DFT results

- boron carbide in Cm, Au_i: r2SCAN (remark: this charge state isn't settled) Bader charge of the Au atom in charge state +2 -0.16 e, Bader charge of the Au atom in charge state +1 -0.16 e, Bader charge of the Au atom in charge state -2 -0.66 e, Bader charge of the Au atom in charge state -3 -0.66 e